Calculated properties

PET-OMat-S (machine-learned potential) gives ordered Sn0.125Si0.875C (R3m, No. 160) a volume of 11 Å³/atom. PET-OMat-S (machine-learned potential) gives Ag1 Bi1 Cu1 Sn1 (Pmm2, No. 25) a volume of 23 Å³/atom.